DFT results

Task: estimate the PET-OMAD-S (machine-learned potential) result for the (10-11) face of Ca2BaP2 (P-3m1, trigonal) (7.2 Å film).
Answer: surface energy σ 0.43 J/m²

Q: What does PBEsol give for the (101) surface of SrSc4Zn5 (P4/mmm) (10.0 Å film)?
A: The surface energy σ is 1.40 J/m².

Task: estimate the OFR2 result for the (100) face of Zn5Ag4 (I4/mmm, tetragonal) (12.4 Å film) (remark: doubtful: it includes the strain energy of another functional's geometry).
Answer: surface energy σ 1.09 J/m²

Task: estimate the HSE06 result for the (010) face of CuAuSr2 (P2_1/m, monoclinic) (8.9 Å film) (remark: doubtful: it includes the strain energy of another functional's geometry).
Answer: surface energy σ 0.56 J/m²

Q: What does HSE06 give for the (010) face of Y6C2N (C2/m, monoclinic) (3.5 Å film) (remark: doubtful: it includes the strain energy of another functional's geometry)?
A: The surface energy σ is 1.12 J/m².

Task: estimate the PBEsol result for the (100) face of PbAu2Y2 (P4_2/mnm, tetragonal) (7.9 Å film).
Answer: surface energy σ 1.25 J/m²

Q: What does r2SCAN give for the (010) face of BiYO4 (C2/c, monoclinic) (11.0 Å film)?
A: The surface energy σ is 1.43 J/m².

Task: estimate the PBEsol result for the (11-20) face of NiPdF6 (R-3, rhombohedral) (9.8 Å film).
Answer: surface energy σ 0.76 J/m²

Task: estimate the HISS result for the (11-20) face of ordered ScTe0.5S0.5 (P6_3/mmc, hexagonal) (5.7 Å film) (remark: doubtful: it includes the strain energy of another functional's geometry).
Answer: surface energy σ 0.84 J/m²

Task: estimate the r2SCAN result for the (10-10) face of AlTi2 (P-62m, hexagonal) (17.3 Å film).
Answer: surface energy σ 1.88 J/m²

Q: What does PET-OMat-S (machine-learned potential) give for the (110) face of MoTi3N2 (C2/m, monoclinic) (11.3 Å film)?
A: The surface energy σ is 2.14 J/m².

Task: estimate the HISS result for the (101) face of Co2MoTi3 (P4/mmm, tetragonal) (11.4 Å film) (remark: doubtful: it includes the strain energy of another functional's geometry).
Answer: surface energy σ 2.73 J/m²